When N on Si's site in zinc-blende SiGe (space group F-43m) (an ordered alloy, charge 0, spin 1/2, about Td symmetry, nucleus: Ge with 4 Si at 2.40 to 2.41 Å, 7.05 Å from the atom with the most spin, mean of 12 alike) is calculated with r2SCAN on HSE06 geometries (remark: rough, as it's sensitive to the k-mesh; the isotropic part lacks core polarization), the isotropic ⁷³Ge hyperfine coupling a is -4.34 MHz and the axial ⁷³Ge hyperfine coupling b (A∥ = a + 2b) is -0.03 MHz.

We ran r2SCAN meta-GGA on Ru at an interstitial site (Ruᵢ) in sapphire (alumina) (total magnetization (μB): 2 for q = 0, 1 for q = -1) (remark: the spin is unsure; a lower electronic state was found; one charge is never the lowest (negative U); one vibration describes it poorly; such values missed their lab check) and found that its Huang Rhys factor (charge 0, from the geometry of charge -1) is 83, its effective phonon energy (charge 0, along the 0/-1 configuration coordinate) is 24 meV, its effective phonon energy (charge -1, along the 0/-1 configuration coordinate) is 28 meV and its emission width at 0 K (hole capture at charge -1) is 0.56 eV.

We ran GGA-PBEsol on brookite TiO₂ with 2 substitutional Al_Ti and 1 V_O in 16 formula units (energetically preferred among sampled configurations, mechanically free) (remark: the same calculation in r2SCAN+rVV10 missed its lab check; these methods wrongly put other TiO2 phases below rutile; the brookite cell's phonons weren't tested) and found that its energy relative to the rutile phase is -15.7 meV per formula unit.

When N incorporated on the O sublattice adjacent to Cl incorporated on the O sublattice (N_O–Cl_O) in beta-gallium oxide (space group C2/m, No. 12) (most stable geometry for each charge state) is calculated with DD-r2SCAN (remark: the pair may not be bound; its two charges lie on unlike sites or axes; not checked against measurements), the transition level above valence band (+2/+1) is 1.68 eV, the pressure coefficient of the transition level's height above the valence band (+2/+1) is -16 meV/GPa and the pressure coefficient of the transition level's depth below the conduction band (+2/+1) is 60 meV/GPa.

We ran r2SCAN meta-GGA on polar orthorhombic (Pca21) ZrO2 with Y on 6.25% of the cation sites, compensating vacancies on 1.56% of the O sites and uncompensated vacancies on 3.12% of the O sites (stress-free, one quasi-random Zr30Y2O61 cell, single domain, axis 1 the long one and 3 along the polarization as counted from fluorite) (remark: not checked against measurements) and found that its piezoelectric constant d33 is -2.9 pm/V, its piezoelectric constant d31 is -1.7 pm/V, its piezoelectric constant d32 is -2.7 pm/V, its piezoelectric constant d15 is -2.1 pm/V, its piezoelectric constant d24 is 9.2 pm/V and its piezoelectric constant d33,f of a clamped film (along c) is -4.29 pm/V.

We ran PBEsol + non-self-consistent spin-orbit coupling on rescaled r2SCAN geometries on ruthenium aluminide (RuAl) (space group Pm-3m, No. 221) (remark: not checked against measurements) and found that its bulk ballistic conductance per area at 300 K (along [1-21]) is 1.34 ×10¹⁵ S/m².

We ran rev-vdW-DF2//r2SCAN+rVV10 on the etch step (*O)(*Si)(*SiH)SiF + HF(g) + H2O(g) → (*Si)(*SiH)SiF2···*OH + H2O(g) (HF adding across the Si-O back bond, with H2O as the proton's relay; O inserted in one of its back bonds) on Si(100)-(2×1), with one H on each dimer atom (1.18 nm² cell) (remark: r2SCAN+rVV10 missed its lab check on barriers) and found that its activation barrier (from the adsorbed state) is 0.62 eV, its transition-state energy (relative to the separated reactants) is -0.24 eV and its reverse barrier (from the adsorbed products) is 0.15 eV.

When Pca2_1 Hf₀.₅Zr₀.₅O₂:Ca with 3.12% Ca on the cation sublattice and 1.56% compensating plus 3.12% uncompensated V_O on the O sublattice (unstressed, one Zr₁₆Hf₁₅CaO₆₁ special quasi-random structure, single-domain, long axis labelled 1, positive 3 along the polarization relative to the fluorite parent phase) is calculated with r2SCAN meta-GGA (remark: not checked against measurements), the piezoelectric constant e33 is -1.05 C/m², the piezoelectric constant e31 is -1.33 C/m², the piezoelectric constant e32 is -1.34 C/m², the piezoelectric constant e15 is -0.09 C/m² and the piezoelectric constant e24 is 0.71 C/m².

We ran DD-PBE0 on a self-trapped hole center in the peroxide configuration (q = +2) in a-InGaZnO₄ (quench rate 3 K ps⁻¹) (on atoms within a few Å of an O site at the VBM, initial bond lengths O–Ga 1.82 Å and O–Zn 1.98, 2.02, 2.11 Å) (remark: a learned potential made the glass; not checked against measurements, and a related check on crystals missed; a single hole may be bound too weakly; one site in one model) and found that its effective correlation energy U is -0.67 eV.

When gaseous Ga(GeH3)Cl2 (name: dichloro(germyl)gallium) is calculated with binary-encounter-Bethe (BEB) theory on Hartree-Fock orbitals with an ωB97M-V threshold (remark: not checked against measurements), the total electron-impact ionization cross section at 100 eV is 12.5 Å², the total electron-impact ionization cross section at 200 eV is 9.73 Å², the total electron-impact ionization cross section at 500 eV is 5.72 Å² and the total electron-impact ionization cross section at 1000 eV is 3.51 Å².

We ran scalar-relativistic CCSD(T) on an isolated pair of neutral Ar and W atoms (lowest electronic state found, head-on collision, by centre-of-mass energy) (remark: not checked against measurements) and found that its distance of closest approach (at 300 eV) is 0.837 Å, its distance of closest approach (at 1000 eV) is 0.598 Å and its distance of closest approach (at 3000 eV) is 0.424 Å.

When the reaction HBr(g) → HBr(surface, split or whole) on initially clean monoclinic ZrO₂(-111) with 10.5 HBr per nm² adsorbed (surface unit cell of 1.33 nm²) is calculated with (RPA+rSE)@PBEsol//r2SCAN+rVV10 (remark: not checked against measurements; a rebuilt layer, which a real surface needn't reach; rSE may overbind here), the mean reaction energy (from zero up to this coverage) is -0.87 eV.

We ran r2SCAN+rVV10//rev-vdW-DF2 on CCHCCHC adsorbed on Co(0001) (remark: the same calculation in rev-vdW-DF2 missed its lab check; its magnetic state may differ from rev-vdW-DF2's) and found that its formation energy (against CH4(g) and H2(g)) is 7.60 eV.

We ran scalar-relativistic Hartree-Fock on a two-atom system of uncharged I and Os in free space (lowest-lying state found, central collision (b = 0), energy in the centre-of-mass frame) (remark: not checked against measurements) and found that its distance of closest approach (at 300 eV) is 1.022 Å, its distance of closest approach (at 1000 eV) is 0.762 Å and its distance of closest approach (at 3000 eV) is 0.560 Å.

When the reaction O-H* + MoF6 → O-MoF5* + HF on a-MoO₃ with 4.1 OH/nm² (Mo native oxide model) (at a gas pressure of 10 Pa, in a 1.46 nm² simulation cell) is calculated with transition-state theory on ωB97M-V//r2SCAN+rVV10 (remark: r2SCAN+rVV10 missed its lab check on sticking probabilities; a higher saddle may lie on the way; an unconfirmed saddle; an upper limit; from a constrained structure, not a true saddle; one patch of a glass that a learned potential made), the Arrhenius activation energy of the reaction from the adsorbed state (250 °C) is 0.94 eV, the log10 of the rate constant of the reaction from the adsorbed state in s⁻¹ (250 °C) is 4.3 and the log10 of the reaction probability per collision (250 °C) is -11.8.

We ran r2SCAN meta-GGA on As on Hf's site in monoclinic HfO2 (space group P21/c) (charge -1) (remark: such values missed their lab check, which had only other elements) and found that its initial-state Hf 4f binding-energy shift from the perfect crystal (one atom 3.1 Å from the defect's centre) is -0.03 eV, its initial-state Hf 4f binding-energy shift from the perfect crystal (one atom 3.4 Å from the defect's centre, the lower in value of 2 sorts there) is -0.21 eV, its initial-state Hf 4f binding-energy shift from the perfect crystal (one atom 3.4 Å from the defect's centre, the higher in value of 2 sorts there) is -0.14 eV, its initial-state Hf 4f binding-energy shift from the perfect crystal (mean over 2 atoms 3.6 Å from the defect's centre) is -0.32 eV and its initial-state Hf 4f binding-energy shift from the perfect crystal (one atom 3.7 Å from the defect's centre) is -0.09 eV.

When W at an interstitial site (Wᵢ) in zinc-blende aluminum phosphide (space group F-43m, No. 216) (optimal growth conditions for doping, W at 0 eV on a chemical-potential scale where the pure element is 0) is calculated with r2SCAN with HSE06 band edges (remark: a lower state may be missing; the defect may not keep this charge in a larger cell; not checked against measurements), the formation energy with Fermi level at valence band top (charge -1) is 6.98 eV.

When the reaction MoCl4* + B* → MoCl3* + BCl* on Mo(110) precovered with 23.2 B per nm² (1.12 nm² cell) is calculated with rev-vdW-DF2 (remark: the barrier may be too high, as the path starts above the reactants' lowest state), the Mo-Cl distance in the transition state (breaking bond) is 2.69 Å, the Cl-B distance in the transition state (forming bond) is 2.25 Å, the magnitude of the transition state's imaginary frequency (rigid slab) is 126 cm-1, the net Bader charge on the adsorbate in the transition state is -0.32 e and the zero-point correction to the forward barrier is -0.05 eV.

When Ag in place of one Si atom 4.2 Å below the Si-terminated MnP-type RhSi(011) surface (axes b < a < c) is calculated with rev-vdW-DF2 (remark: this method missed its lab check on pure metals), the substitution energy (Ag taken from solid Ag, Si returned to solid Si) is 3.42 eV.

When the gas-phase reaction Ga(allyl) → Ga + allyl is calculated with a collision-limit estimate on r2SCAN-D4//PBE0-D3(BJ) (remark: not checked against measurements), the log10 of an upper bound on the high-pressure rate constant in s⁻¹ (200 °C) is -7.5, the log10 of an upper bound on the high-pressure rate constant in s⁻¹ (300 °C) is -3.4 and the log10 of an upper bound on the high-pressure rate constant in s⁻¹ (400 °C) is -0.5.

We ran rev-vdW-DF2 on CCHCHC(ads) → CCHCC(ads) + H(ads) on the W(110) surface (remark: this method missed its lab check) and found that its activation barrier from the adsorbed reactant is 0.98 eV.

When scission of SiHI₃* into SiI₃* and H* on the (100) face of the δ phase of Ni₂Si terminated by Ni (axes b < a < c) is calculated with RPBE//rev-vdW-DF2 (remark: it probably has a faster way to split), the activation barrier from the adsorbed reactant is 0.01 eV and the energy of the transition state relative to the gas-phase reactant is -1.09 eV.

When an isolated pair of neutral Ti and Fe atoms (lowest electronic state found, relative to the separate atoms) is calculated with scalar-relativistic Hartree-Fock (remark: not checked against measurements), the interaction energy (1.1 Å apart) is 36.80 eV, the interaction energy (1.2 Å apart) is 24.17 eV, the interaction energy (1.3 Å apart) is 16.90 eV, the interaction energy (1.4 Å apart) is 12.37 eV and the interaction energy (1.5 Å apart) is 9.489 eV.

When Sc-doped monoclinic ZrO₂ (P21/c) with Sc on 6.25% of cation sites and charge-compensating vacancies on 1.56% of O sites (epitaxial constraint: polar phase (111), biaxial strain +3%, orientation of lowest energy for this phase, 1 SQS, Zr₃₀Sc₂O₆₃) is calculated with r2SCAN+rVV10, the density is 5.783 g/cm³ and the effective polar phonon frequency is 335 cm-1.